According to MACE-MPA-0 (machine-learned potential), TaNbCN [P3m1] has a formation energy of -0.63 eV per atom.